DFT results

Within HSE06-D3(BJ)//r²SCAN+rVV10 with a ωB97M-V cluster correction, the reaction O-H* + GeH4 → O-GeH3* + H2 (first ligand exchange) on (101) face of α-cristobalite (SiO<sub>2</sub>) bearing 4.9 single silanols (≡Si–OH) per square nanometre (simulation box cross-sectional area: 1.63 nm2) (remark: not checked against measurements) is found to have an energy of adsorption of the unreacted species (exothermic taken as negative) of -0.26 eV, an E<sub>rxn</sub> (non-interacting reactants to non-interacting products) of -0.25 eV, a reaction energy from isolated reactants to adsorbed products (before desorption) of -0.33 eV and an energy of desorption of the volatile reaction product of 0.08 eV.